When a 2D form of PdN₂O₆ (P2₁/c) (thickness 1 layer) is calculated with rVV10, the calculated smallest direct gap is 1.524 eV.
We ran HSE03 on the (110) face of Fe₄PdNi₅ (Pmmm) (slab thickness = 4.1 Å) and found that its calculated band gap is 0.00 eV.
We ran r2SCAN on the (110) face of Y₃Rh₂In (P4/mmm) (slab thickness = 4.8 Å) (remark: doubtful) and found that its density of states within about 0.2 eV of the Fermi level is 0.599 states/eV per atom.
We ran HSEsol on the (010) face of AgHgSI (P2₁2₁2₁) (slab thickness = 7.6 Å) and found that its calculated smallest direct gap is 2.806 eV.
We ran r2SCAN on the (001) face of Au₆Ag₅Cu (Immm) (slab thickness = 6.1 Å) and found that its mean distance to the nearest neighbour is 2.811 Å, its distance between the film's outermost nuclei is 4.146 Å and its shortest distance between two atoms is 2.763 Å.
When a 2D form of CdI2-type VBr₂ (4-layer slab) is calculated with MS0 (remark: not the ground state), the net magnetic moment is 1.00 μB per atom.
When the (110) face of VPd (Pnma) (slab thickness = 9.8 Å) is calculated with PBEsol (remark: doubtful), the mean distance to the nearest neighbour is 2.510 Å, the distance between the film's outermost nuclei is 8.971 Å and the shortest distance between two atoms is 2.284 Å.
When RhPd₅Au₃ (Imm2) is calculated with MS-PBEl (remark: doubtful: the run may have ended in a false, metastable or unconverged electronic or spin state), the largest spin moment on one atom is 0.000 μB.
We ran r²SCAN+rVV10 on Sn_Ge in CoNi₃GeSi₃ (R3) (1 in every 4 substituted) and found that its density of states within about 0.4 eV of the Fermi level is 0.328 states/eV per atom.
We ran r²SCAN+D3(BJ) on Sn_P (next to 4 Al) in GaAl₅N₃P₃ (P3m1) (1 in every 12 substituted) (remark: doubtful) and found that its substitution energy is 3.60 eV.
When La₃Sc₂Ge₃ (P6₃/mcm) is calculated with r2SCAN, the lattice constant a is 8.725 Å and the lattice constant c is 6.348 Å.
When Nb_Mo (next to 4 S and 2 Se) in MoVS₃Se (P1) (1 in every 4 substituted) is calculated with r²SCAN+D3(BJ), the substitution energy is -0.70 eV.